Computed values

r2SCAN meta-GGA run on Bi2Si2O7 (P21/c) finished: r2SCAN high-frequency relative permittivity = 3.87
r2SCAN meta-GGA run on Co2GeSiS6 (P42cm) finished: E_form = -0.53 eV atom⁻¹